- lithium barium telluride (Li<sub>2</sub>BaTe<sub>2</sub>) (I4/mmm, no. 139): SCAN+rVV10 (remark: doubtful) m<sub>e</sub>* 0.42 m₀